Within MACE-MPA-0+D3(BJ) (machine-learned potential), a 2D form of GaTe (gallium telluride) (180°-twisted bilayer, Te-on-Ga stacking) is found to have an interlayer binding energy E_b of the two sheets of 0.281 J m⁻². Within PBE+D4, a 2D form of InSe (indium selenide) (180°-twisted bilayer, Se-on-In stacking) is found to have an interlayer binding energy E_b of the two sheets of 0.298 J m⁻². A 2D form of GaS (gallium sulfide) (180°-twisted bilayer, S-on-Ga stacking) was studied in PBE+D3(BJ), where its interlayer binding energy E_b of the two sheets equals 0.278 J m⁻². Within LDA, a 2D form of SbGaSe2S (180°-twisted bilayer, Se-on-Sb stacking) is found to have an interlayer binding energy E_b of the two sheets of 0.212 J m⁻². A 2D form of MoSeTe (180°-twisted bilayer, Te-on-Mo stacking) was studied in MACE-MPA-0+D3(BJ) (machine-learned potential), where its interlayer binding energy E_b of the two sheets equals 0.535 J m⁻². A sheet of InGaSe2 (two layers, parallel, Se over In) was studied in LDA, where its interlayer binding energy E_b of the two sheets equals 0.161 J m⁻². A 2D form of Tl2O (thallium oxide) (bilayer, parallel stacking, Tl over O) was studied in MACE-MPA-0 (machine-learned potential), where its interlayer binding energy E_b of the two sheets equals 0.053 J m⁻². Within LDA, a 2D form of SnS2 (tin sulfide) (180°-twisted bilayer, S-on-Sn stacking) is found to have an interlayer binding energy E_b of the two sheets of 0.173 J m⁻².